Simulation summary

Calculations on tricarbonyl(trimethylenemethane)ruthenium adsorbed on a full inhibitor layer of 3-hexyne (bound by hexyne + H* → C6H11*; 3.0 per nm²) on hydroxylated monoclinic ZrO2(-111), with 4.5 bridging OH per nm² (1.33 nm² cell, gas at 10 Pa) with transition-state theory on optB88-vdW//r2SCAN+rVV10 (remark: not checked against measurements; with estimated vibrations) yield a log₁₀ of the equilibrium fractional surface coverage of the undissociated molecule at 250 °C, reactions excluded of -8.5. Calculations on acetic acid adsorbed on Mo(110) (clean surface) (1.12 nm² surface unit cell, gas-phase pressure of 10 Pa) with transition-state theory on optB88-vdW//r2SCAN+rVV10 (remark: not checked against measurements; the adsorbed molecule has a nearly broken bond) yield a log₁₀ of the equilibrium fractional surface coverage of the undissociated molecule at 250 °C, reactions excluded of 0.0. Calculations on bis(ethylcyclopentadienyl)ruthenium adsorbed on a full inhibitor layer of butanoic acid (bound by nPrCOOH + OH* → C4H7O2* + H2O; 3.4 per nm²) on non-crystalline SiO2 with 4.1 surface OH groups per square nanometer (1.45 nm² surface unit cell, gas-phase pressure of 10 Pa) with transition-state theory on ωB97M-V//r2SCAN+rVV10 (remark: not checked against measurements; one patch of a glass that a learned potential made; the slab has a lower form; with estimated vibrations) yield a log₁₀ of the equilibrium fractional surface coverage of the undissociated molecule at 250 °C, reactions excluded of -5.6. With transition-state theory on ωB97M-V//r2SCAN+rVV10, we obtain for methoxo(methyl)bis(methylcyclopentadienyl)hafnium adsorbed on a full inhibitor layer of aniline (bound by aniline + OH* → C6H6N* + H2O; 4.2 per nm²) on non-crystalline HfO2 with 6.7 surface OH groups per square nanometer (1.19 nm² surface unit cell, gas-phase pressure of 10 Pa) (remark: not checked against measurements; one patch of a glass that a learned potential made; with estimated vibrations) a log₁₀ of the equilibrium fractional surface coverage of the undissociated molecule at 250 °C, reactions excluded of -6.7. With transition-state theory on rev-vdW-DF2//r2SCAN+rVV10, we obtain for tricarbonyl(trimethylenemethane)ruthenium adsorbed on a full inhibitor layer of benzotriazole (bound by benzotriazole → C6H4N3* + ½ H2; 4.7 per nm²), less one molecule per cell, on Cu(111) (clean surface) (1.48 nm² surface unit cell, gas-phase pressure of 10 Pa) (remark: not checked against measurements; with estimated vibrations) a log₁₀ of the equilibrium fractional surface coverage of the undissociated molecule at 250 °C, reactions excluded of -9.9. With transition-state theory on optB88-vdW//r2SCAN+rVV10, we obtain for Mo(CO)6 adsorbed on a full inhibitor layer of benzaldehyde (bound by benzaldehyde → C7H5O* + ½ H2; 2.0 per nm²), less one molecule per cell, on W(110) (clean surface) (1.48 nm² surface unit cell, gas-phase pressure of 10 Pa) (remark: not checked against measurements; the adsorbed molecule has taken so much charge that it has all but reacted; with estimated vibrations) a log₁₀ of the equilibrium fractional surface coverage of the undissociated molecule at 250 °C, reactions excluded of 0.0. With transition-state theory on rev-vdW-DF2//r2SCAN+rVV10, we obtain for H2 adsorbed on a full inhibitor layer of ethanethiol (bound by EtSH + OH* → C2H5S* + H2O; 4.5 per nm²) on non-crystalline Al2O3 with 7.2 surface OH groups per square nanometer (1.11 nm² surface unit cell, gas-phase pressure of 10 Pa) (remark: r2SCAN+rVV10 missed its lab check on layers' densities and losses; one patch of a glass that a learned potential made; the slab has a lower form) a log₁₀ of the equilibrium fractional surface coverage of the undissociated molecule at 250 °C, reactions excluded of -8.0. Calculations on bis(ethylcyclopentadienyl)ruthenium adsorbed on a full inhibitor layer of trimethoxy(propyl)silane (bound by Si(nPr)(OMe)3 + H* → SiC5H13O2* + CH4O; 2.0 per nm²), less one molecule per cell, on non-crystalline TiO2 with 4.1 surface OH groups per square nanometer (1.46 nm² surface unit cell, gas-phase pressure of 10 Pa) with transition-state theory on rev-vdW-DF2//r2SCAN+rVV10 (remark: not checked against measurements; one patch of a glass that a learned potential made; with estimated vibrations) yield a log₁₀ of the equilibrium fractional surface coverage of the undissociated molecule at 250 °C, reactions excluded of -7.1. With transition-state theory on r2SCAN+rVV10, we obtain for 1-hexene adsorbed on a-Si3N4 slab terminated by NH2 (4.3 nm⁻²) and NH (4.3 nm⁻²) (1.16 nm² surface unit cell, gas-phase pressure of 10 Pa) (remark: not checked against measurements; one patch of a glass that a learned potential made; the slab has a lower form) a log₁₀ of the equilibrium fractional surface coverage of the undissociated molecule at 250 °C, reactions excluded of -7.2. With transition-state theory on rev-vdW-DF2//r2SCAN+rVV10, we obtain for H2O adsorbed on a full inhibitor layer of acetic acid (bound by AcOH + OH* → C2H3O2* + H2O; 3.4 per nm²) on model native oxide of W: a-WO3, 4.1 OH nm⁻² (1.46 nm² surface unit cell, gas-phase pressure of 10 Pa) (remark: r2SCAN+rVV10 missed its lab check on layers' densities and losses; one patch of a glass that a learned potential made) a log₁₀ of the equilibrium fractional surface coverage of the undissociated molecule at 250 °C, reactions excluded of -5.2. With transition-state theory on rev-vdW-DF2//r2SCAN+rVV10, we obtain for tetrakis(tert-butoxo)hafnium adsorbed on a full inhibitor layer of ethanol (bound by EtOH → C2H5O* + ½ H2; 5.7 per nm²) on Ru(0001) (clean surface) (1.57 nm² surface unit cell, gas-phase pressure of 10 Pa) (remark: not checked against measurements; with estimated vibrations) a log₁₀ of the equilibrium fractional surface coverage of the undissociated molecule at 250 °C, reactions excluded of -10.9. Calculations on 1-hexyne adsorbed on bare TiN(100) (1.16 nm² cell, gas at 10 Pa) with transition-state theory on optB88-vdW//r2SCAN+rVV10 (remark: not checked against measurements) yield a log₁₀ of the equilibrium fractional surface coverage of the undissociated molecule at 250 °C, reactions excluded of -5.2.